DFT results

r2SCAN+rVV10 gives Be2C (beryllium carbide) [Fm-3m, No. 225] a ρ of 2.46 g cm⁻³, a signed distance to the hull of all other phases (positive above) of -282 meV atom⁻¹ and a cohesive energy E_c of 5.45 eV/atom. In the lab, it shows a density of 2.44 g/cm³ (ceramic, true specific gravity) and a cohesive energy of 5.12 eV per atom (cubic, atomization energy from thermochemical data at 298 K).
r²SCAN gives ThAg2As2 [P-3m1, No. 164] a ρ of 8.69 g cm⁻³ and a cohesive energy E_c of 4.20 eV/atom.
r²SCAN gives Ba2Ce(O2)4 [I-42m, No. 121] a ρ of 4.54 g cm⁻³, a signed distance to the hull of all other phases (positive above) of 197 meV atom⁻¹ and a cohesive energy E_c of 4.76 eV/atom.
r2SCAN+rVV10 predicts that Sn2SeS3 [R-3m] has a ρ of 4.74 g cm⁻³, a signed distance to the hull of all other phases (positive above) of 6 meV atom⁻¹ and a cohesive energy E_c of 3.64 eV/atom.